Computed values

When an O atom (bonded to 1 In and 2 Zn; 3.30 Å from the defect) at an O vacancy (charge +2; the missing O was bonded to 1 In and 3 Zn; nearest metals In at 1.9 Å, Zn at 2.2 Å, Zn at 2.6 Å, Zn at 3.0 Å and Zn at 3.3 Å) in amorphous indium-zinc oxide (1:1 In:Zn) is calculated with HSE06 on r2SCAN geometries (remark: such values missed their lab check; a learned potential made the glass; includes a lasting rearrangement of the glass; the sign means little, as η is near 1), the quadrupole coupling C_Q of ¹⁷O is 3.50 MHz.
When Au replacing Nb (Au_Nb) in NbAl3 intermetallic (space group I4/mmm) is calculated with PBEsol on r2SCAN geometries (remark: not checked against measurements), the solution energy (against bulk Au and bulk Nb) is 1.77 eV.
When TS2 for Ge–O cleavage in Ge(OH)3-OGe(OH)3 (GeO2 cluster model) by F⁻ in water (6 further explicit waters, etchant at 1 mol/L, associative path; at this point: Ge-O breaks) is calculated with B3LYP-D4/C-PCM, the Ge-O distance (bond to the leaving group) is 2.716 Å and the magnitude of the imaginary frequency is 83 cm-1.
When a pair made of Zr replacing Si and C replacing Si (Zr_Si–C_Si) in α-quartz SiO2 (charge -1, spin 1/2, about C1 symmetry, nucleus: Zr with 5 O at 1.94 to 2.13 Å, part of the defect, 3.04 Å from the atom with the most spin) is calculated with r2SCAN on HSE06 geometries (remark: a lower, rearranged state exists; the isotropic part is numerically unsure by about 3 MHz; the isotropic part lacks core polarization; in a test radical the isotropic part was over 25% off the all-electron value), the isotropic ⁹¹Zr hyperfine coupling a is -26.1 MHz.
When the reaction Mo(PhEt)2* → Mo(cyclo[C(CHCH3)CHCHCHCHCH])(PhEt)* + H* on Mo(110) precovered with 4.6 NH per nm² (1.75 nm² cell, PhEt: ethylbenzene) is calculated with harmonic transition-state theory on r2SCAN+rVV10//rev-vdW-DF2 (remark: the same calculation in rev-vdW-DF2 missed its lab check on clean surfaces' barriers; the barrier may be far too high, as the path may not begin at the reactant's lowest pose; may be too fast, as any rise to the separated fragments isn't counted), the log10 of the forward rate constant in s⁻¹ (200 °C) is 10.6, the log10 of the forward rate constant in s⁻¹ (300 °C) is 11.1 and the log10 of the forward rate constant in s⁻¹ (400 °C) is 11.5.
We ran RPBE on r2SCAN geometries on interstitial In (In_i) diffusion in zirconium boride ZrB2 (space group P6/mmm) (remark: not checked against measurements; may not be converged with the cell's size; a lower path may be missing) and found that its solution energy at the highest saddle (against bulk In) is 15.21 eV.
We ran r2SCAN-D4//ωB97X-D3(BJ) on the WOF3 + SiCl3F abstraction channel of the gas-phase WOF4 + SiCl3 reaction (remark: the same calculation in ωB97M-V missed its lab check on transition metals' reaction enthalpies; strong spin-orbit coupling is left out) and found that its reaction enthalpy at 298 K is -72.5 kJ/mol.
When an As dangling bond (back-bonded to two Ga and one In) near the Al2O3/In0.5Ga0.5As(110) interface (1.0 Å into the In0.5Ga0.5As from interface 1, the upper (110) face of In0.5Ga0.5As against Al2O3, total charge 0, reaction: As• + H2O → As-OH + H) is calculated with r2SCAN+rVV10 (remark: one path at one site in one model; the released atom ends up bonded, not free; an end point may not be fully relaxed; more than one step, with one saddle converged; not checked against measurements), the energy of the transition state relative to the neutral dangling bond alone and H2O in the gas is 0.99 eV.
When Ir diffusion via vacancies in niobium silicide NbSi2 (space group P6_222) (on Nb's site, paired with a vacancy of Nb) is calculated with r2SCAN (remark: this method missed its lab check; an upper bound), the activation energy of diffusion at a fixed vacancy concentration is 4.56 eV.
We ran r2SCAN on wurtzite CdS (P63mc) with an In-for-Cd substitution level of 2.78%, 5.5×10²⁰ per cm³ (periodic array of neutral dopants, at the undoped r2SCAN+rVV10 lattice, no spin-orbit coupling) (remark: not checked against measurements) and found that its Fermi level above the conduction band edge (undoped host with as many electrons in jellium) is 0.950 eV.
When the fcc Ir(111) / FeB-type TiSi(010) junction (listed from the bottom up, matched at 15:3 surface cells, strained by up to 1.3%, each crystal's close-packed rows turned from the last one's by 8°) is calculated with r2SCAN + Landauer transport (remark: this method missed its lab check on sharp joins of pure metals; an idealized interface; it has moments that may be an artifact), the specific resistance is 4.39 fΩ m², the mean electron reflection probability (incident from the lower Ir) is 92.1 %, the mean electron reflection probability (incident from the upper TiSi) is 39.7 % and the Landauer conductance per area is 0.1500 ×10¹⁵ S/m².
When the reaction W((CH3)3CN)2(N(CH3)2)2(g) + 3 SiH2Cl2(g) → WSi2(s) + 2 CH3C(CH2)CH3(g) + 2 CH3NCH2(g) + SiCl2(g) + 4 HCl(g) + 2 NH3(g) is calculated with ωB97M-V with measured sublimation enthalpies and rev-vdW-DF2's formation energy of the solid (remark: this method missed its lab check), the reaction enthalpy at 298 K is 5.05 eV.